DFT results

Within r²SCAN+rVV10, an N atom (in C12H33HfN4; bonded to 2 C and Hf; one of 3 alike) of reacted Hf(NEtMe)4 (turned into C12H33HfN4 (with H from the slab, on O)) on Si3N4(0001) (β phase, OH: 6.0 nm⁻², NH: 6.0 nm⁻²) (surface coverage 0.67 nm⁻²) (remark: the surface is metastable, as it has a lower form; other products may be lower) is found to have a shortest N–C bond length of 1.45 Å, a largest bonded N–C distance of 1.46 Å, a N–Hf bond length of 2.02 Å and a height along the surface normal, measured from the adsorbate-free slab's topmost heavy atom of 2.8 Å.
Within r²SCAN+rVV10, an N atom (in C9H24N3Ti; bonded to 2 C and Ti; one of 2 alike) of reacted Ti(NEtMe)4 (split into C9H24N3Ti (on Si and Ti) and C3H8N (on Ti)) on bare C54-TiSi2(001) (coverage 0.64 per nm²) (remark: the thin slab distorts; the surface is metastable, as it has a lower form; other products may be lower) is found to have a shortest N–C bond length of 1.45 Å, a largest bonded N–C distance of 1.46 Å, a N–Ti bond length of 1.95 Å and a height along the surface normal, measured from the adsorbate-free slab's topmost heavy atom of 3.4 Å.
An N atom (in C2H6NZr; bonded to 2 C and Zr) of the adsorbed product of the step O-H* + (O)2Zr(NMe2)2* → (O)3Zr(NMe2)* + HNMe2 (earlier: Zr(NMe2)4 binds at O-H and loses NMe2 as HNMe2, then the grafted group loses NMe2 as HNMe2 to another O-H) on monoclinic ZrO2(-111) hydroxylated to 4.5 bridged OH groups/nm² (surface coverage 0.75 nm⁻²) was studied in r²SCAN+rVV10 (remark: the product may have lower forms), where its shortest N–C bond length equals 1.44 Å, its largest bonded N–C distance equals 1.45 Å, its N–Zr bond length equals 2.05 Å and its height along the surface normal, measured from the adsorbate-free slab's topmost heavy atom equals 2.8 Å.
Within r²SCAN+rVV10, an N atom (in C12H33HfN4, which has no bond to the surface; bonded to 2 C and Hf; one of 3 alike) of reacted Hf(NEtMe)4 (turned into C12H33HfN4 (with H from the slab, with no bond to the surface)) on Ru(0001), with a full layer of H in fcc hollows (coverage 0.63 per nm²) (remark: other products may be lower) is found to have a shortest N–C bond length of 1.45 Å, a largest bonded N–C distance of 1.46 Å, a N–Hf bond length of 1.99 Å and a height along the surface normal, measured from the adsorbate-free slab's topmost heavy atom of 5.1 Å.